DFT results

Calculations on tetragonal Pt$_{2}$CaB$_{2}$C [No. 139] with r2SCAN meta-GGA yield a colour CIELAB (L*) of 74, a colour CIELAB (a*) of 0.00, a colour CIELAB (b*) of 1 and a colour CIELAB (C*) of 1.
Calculations on La3Pd2In3 [P-62m] with r2SCAN meta-GGA yield an energy of formation of -0.78 eV per atom.
With r2SCAN meta-GGA, we obtain for orthorhombic TiGaSr$_{2}$S$_{5}$ [No. 36] a bulk over shear modulus of 1.71, a longitudinal sound speed of 5.01 km/s, a transverse sound speed of 2.87 km/s, a mean sound speed of 3.19 km/s, a Debye temperature of 337 K and a minimum lattice thermal conductivity of 0.75 W/(m K).
Calculations on monoclinic MoEuSr$_{2}$O$_{6}$ [No. 14] with r2SCAN meta-GGA yield a resistivity times mean free path along worst axis of 126 ×10⁻¹⁶ Ω m² and a spin polarisation of current of 100 %.
Calculations on tetragonal Pd$_{4}$MgSc$_{3}$ [No. 139] with r2SCAN meta-GGA yield a resistivity times mean free path along worst axis of 10.3 ×10⁻¹⁶ Ω m².
With r2SCAN meta-GGA, we obtain for tetragonal SnPd$_{14}$Y [No. 123] an absorption of a small sphere in water (400 to 700 nm) of 19 μm²/μm³ and an absorption of a small sphere in water (700 to 1350 nm) of 4.3 μm²/μm³.
Calculations on tetragonal GaY$_{2}$ [No. 140] with r2SCAN meta-GGA yield a width of hyperbolic range of 0.00 eV and a mean interband ε2 from 800 to 2500 nm of 25.
Calculations on monoclinic Pm$_{2}$LaCs$_{3}$S$_{6}$ [No. 12] with r2SCAN+rVV10 yield a distance to the next valence band of 0.00 eV.
Calculations on GaPSeS3 [P1] with r2SCAN meta-GGA yield a mean electron mass of 0.97 electron masses.
Calculations on orthorhombic SnIn$_{6}$Sr [No. 65] with r2SCAN meta-GGA yield an interband ε2 (0.5 eV) of 181, an interband ε2 (0.75 eV) of 102, an interband ε2 (1 eV) of 74, an interband ε2 (1.25 eV) of 54, an interband ε2 (1.5 eV) of 32 and an interband ε2 (2 eV) of 17.
Calculations on rhombohedral Al$_{2}$Pd$_{3}$Mg$_{2}$ [No. 166] with r2SCAN meta-GGA yield an electrons per atom (filled shells, Pd 4d) of 9.5, a band centre from the Fermi level (filled shells, Pd 4d) of -3.61 eV, an electrons per atom (filled shells, Al 3p) of 2.3 and a band centre from the Fermi level (filled shells, Al 3p) of -3.10 eV.
Calculations on rhombohedral BeRb$_{2}$Cs$_{2}$Sb$_{2}$ [No. 166] with r2SCAN+rVV10 yield a mean Bader basin volume (Cs) of 42.5 Å³, a mean Bader basin volume (Rb) of 34.9 Å³, a mean Bader basin volume (Be) of 6.0 Å³ and a mean Bader basin volume (Sb) of 72.3 Å³.
Calculations on tetragonal ZnPt$_{4}$Y$_{2}$Si$_{3}$ [No. 115] with r2SCAN meta-GGA yield a bulk modulus of 160 GPa.
With r2SCAN meta-GGA, we obtain for Y3N2S [P63/mmc] a volume of 16.8 Å³ per atom.
Calculations on hexagonal SnLa$_{3}$LiS$_{7}$ [No. 173] with r2SCAN meta-GGA yield a volume of 23.5 Å³ per atom.
Calculations on rhombohedral RhRb$_{2}$Te$_{3}$O$_{12}$ [No. 166] with r2SCAN meta-GGA yield an electrons per atom (filled shells, Rb 4p) of 6.0, a band centre from the valence band top (filled shells, Rb 4p) of -9.52 eV, an electrons per atom (filled shells, Rh 4d) of 6.9, a band centre from the valence band top (filled shells, Rh 4d) of -3.41 eV, an electrons per atom (filled shells, Te 5s) of 0.7 and a band centre from the valence band top (filled shells, Te 5s) of -10.96 eV.
Calculations on monoclinic RuIn$_{2}$K$_{2}$O$_{6}$ [No. 12] with r2SCAN meta-GGA yield a volume of 15.0 Å³ per atom.
Calculations on Cu3Ag5 [P4mm] with r2SCAN meta-GGA yield an interband ε2 (3 eV) of 4.7 and an interband ε2 (5 eV) of 4.1.
Calculations on trigonal Eu$_{2}$H$_{3}$Cl [No. 164] with r2SCAN shifted to the HSE06 gap yield a refractive index at long wavelengths of 2.38, an electronic permittivity of 5.67, a refractive index at 589 nm of 2.71, a birefringence at long wavelengths of 0.193, a birefringence at 589 nm of 0.150 and an onset of direct absorption at 1 per μm of 1.62 eV.
With r2SCAN meta-GGA, we obtain for orthorhombic Zn$_{14}$AuAg [No. 38] a resistivity times mean free path along worst axis of 12.7 ×10⁻¹⁶ Ω m².
Calculations on orthorhombic Zn$_{4}$Au$_{4}$Ca$_{3}$ [No. 71] with r2SCAN meta-GGA yield an energy of formation of -0.59 eV per atom.
With r2SCAN meta-GGA, we obtain for tetragonal Zr$_{2}$Ge [No. 139] an elastic constant (C11) of 172 GPa, an elastic constant (C12) of 123 GPa, an elastic constant (C13) of 65.8 GPa, an elastic constant (C33) of 265 GPa, an elastic constant (C44) of 73.0 GPa and an elastic constant (C66) of 91.3 GPa.
Calculations on triclinic Ca$_{5}$As$_{3}$O$_{12}$F [No. 2] with r2SCAN meta-GGA yield a bulk modulus of 81 GPa.
Calculations on monoclinic Ga$_{3}$Co$_{2}$Ca$_{2}$ [No. 12] with r2SCAN meta-GGA yield a states at the Fermi level of 0.47 per eV per atom.
With r2SCAN meta-GGA, we obtain for MgMnHfS4 [Imma] a volume of 21.4 Å³ per atom.
With r2SCAN+rVV10, we obtain for orthorhombic Cs$_{5}$AsSe$_{4}$Cl$_{2}$ [No. 38] a mean electron mass of 1.50 electron masses.
With r2SCAN meta-GGA, we obtain for V3Fe4Zn [R-3m] a states at the Fermi level of 0.79 per eV per atom.
Calculations on orthorhombic SnTi$_{3}$H$_{2}$ [No. 40] with r2SCAN meta-GGA yield a mean Bader charge (Ti) of 1.01 e, a mean Bader charge (Sn) of -1.46 e and a mean Bader charge (H) of -0.78 e.
Calculations on triclinic Al$_{3}$W$_{2}$Ge [No. 1] with r2SCAN meta-GGA yield an elastic constant (C24) of 1.8 GPa, an elastic constant (C25) of -7.8 GPa, an elastic constant (C26) of 0.8 GPa, an elastic constant (C34) of -4.8 GPa, an elastic constant (C35) of -0.5 GPa and an elastic constant (C36) of 2.0 GPa.
With r2SCAN meta-GGA, we obtain for orthorhombic Ta$_{2}$YN$_{4}$ [No. 63] a bulk modulus of 268 GPa.
Calculations on tetragonal PdNi$_{3}$Ca$_{2}$Sb$_{4}$ [No. 115] with r2SCAN meta-GGA yield a wavelength (dip in reflectance) of 490 nm and a reflectance (dip in reflectance) of 33 %.
Calculations on tetragonal TaGeAs [No. 129] with r2SCAN meta-GGA yield an interband ε2 (0.5 eV) of 16, an interband ε2 (0.75 eV) of 7.3, an interband ε2 (1 eV) of 14, an interband ε2 (1.25 eV) of 17, an interband ε2 (1.5 eV) of 15 and an interband ε2 (2 eV) of 18.